crystal & space group & system & theory & remark & result \\
\hline
ScOF & P4₁2₁2 & Se atom occupying an O lattice site, 1 in 16 & MACE-MPA-0 (machine-learned potential) & - & substitution energy 4.96 eV \\
Ir₃Zn₇ & P1̄ & Hg atom occupying a Zn lattice site (site 4 of 4), 1 in 21 & hybrid DFT (HSE06) & - & substitution energy 0.84 eV \\
AlB2PAs2 & Imm2 & (100) surface, 3.5 Å film & HLE17 & - & CBM depth below vacuum 4.71 eV \\
(110)-oriented Mg₃Gd₂Ni₂ surface & Cmmm & 7.6 Å film & hybrid DFT (HSE06) & doubtful: it includes the strain energy of another functional's geometry & specific surface energy 1.05 J/m2 \\
Fe₆IrGa & R3̄m & neutral Fe vacancy (next to 4 Fe, 3 Ga and 1 Ir), 32-atom cell & DFT (r2SCAN) & - & average outward displacement of the defect's nearest neighbors -0.082 angstrom; maximum change in position of a host atom 0.137 angstrom \\
CuGa₄AlTe₈ & P4̄2m & - & HSE12 & - & theoretical max. energy gap near E_F 1.246 eV; theoretical E_gap (HOMO-LUMO) 1.246 eV \\
AuSe6Br2 & P-1 & I substituting for Br, 1 in 6 & rVV10 & - & substitution energy 0.09 eV \\
Hf3Zr2S6Te4 & Cm & sheet, 2 layers & rVV10 & - & cleaving energy 0.37 J/m2 \\
Zn₄As₂Se & Cmcm & Ge atom occupying an As lattice site (6-fold site), 1 in 8 & DFT (r2SCAN) & - & lattice parameter along the a axis 6.636 angstrom; b lattice parameter 11.24 angstrom; c-axis lattice parameter 7.937 angstrom; doped-site bond distance d_avg, averaged over the 6 nearest neighbours 2.484 angstrom; relative change in volume per atom -0.180 % \\
Ti6Ga2N & P4/mmm & neutral N vacancy, 36-atom cell, from the pure elements & PET-OMat-S (machine-learned potential) & - & ΔE_f 3.84 eV \\
tetragonal SrTiO₃ & I4/mcm & Ce atom occupying a Sr lattice site, 1 in 8 & DFT (PBEsol) & - & lattice parameter along the a axis 5.477 angstrom; c-axis lattice parameter 7.823 angstrom; doped-site bond distance d_avg, averaged over the 12 nearest neighbours 2.691 angstrom; relative change in volume per atom -0.194 % \\
Na₂HgBr₄ & Cmmm & neutral Hg vacancy, 28-atom cell, from the pure elements & hybrid DFT (HSE06) & doubtful: it includes the strain energy of another functional's geometry & ΔE_f 3.93 eV \\
La2ScInO6 & P21/c & Pb substituting for In, 1 in 4 & evGW0@r2SCAN & doubtful & theoretical max. energy gap near E_F 3.784 eV \\
BaTiO3 & Amm2 & Mo substituting for Ti, 1 in 8 & DFT (r2SCAN) & - & total magnetic moment per cell 2 Bohr magnetons \\
Cr₃HfTi₂N₆ & P3m1 & - & DFT (PBEsol) & - & near-Fermi-level density of states (DOS, window half-width ≈ 0.4 eV) 0.455 states/eV per atom; spin polarization near the Fermi level 14.85 %; highest spin magnetic moment among all atomic sites 2.154 Bohr magnetons \\
Ga₆N₅P & R3 & neutral Ga vacancy (site 3 of 4), 24-atom cell & DFT (r2SCAN) & - & theoretical max. energy gap near E_F 0.509 eV; theoretical E_gap (HOMO-LUMO) 0.000 eV \\